{"formula": "clean Pt(111) compared with amorphous HfO2 with an OH density of 6.7 nm⁻²", "case": "initial uptake of MoO2Cl2 after the inhibitor 3-hexyne (100 Pa; a full layer wherever it stays), 10 Pa precursor partial pressure", "xc": "transition-state theory on rev-vdW-DF2//r2SCAN+rVV10 (no better than guessing on published processes)", "remark": "this method missed its lab check on sticking probabilities; first steps on ideal surfaces, not a film's selectivity; one patch of a glass that a learned potential made; the limits are for a further step that takes 1 s or no time; this approach missed its lab check on selectivity; uptake on Pt(111) is rough", "minimum log10 ratio of the uptake rate on Pt(111) to that on HfO2 at 250 °C": -30.2, "minimum log10 ratio of the uptake rate on Pt(111) to that on HfO2 at 400 °C": -27.2, "minimum log10 ratio of the uptake rate on Pt(111) to that on HfO2 at 550 °C": -25.0, "upper limit of log10 of the uptake rate on Pt(111) over that on HfO2 at 250 °C": -21.2, "upper limit of log10 of the uptake rate on Pt(111) over that on HfO2 at 400 °C": -17.4, "upper limit of log10 of the uptake rate on Pt(111) over that on HfO2 at 550 °C": -14.6}